DFT results

formula & space group & theory & result \\
\hline
NbNa3Se4 & No. 36 & GGA-PBE & density 3.69 g/cm³; energy above competing phases -37 meV/atom; cohesive energy 3.56 eV/atom \\
Cs2CaBeF6 & Fm-3m & r²SCAN0 & formation energy -3.41 eV per atom \\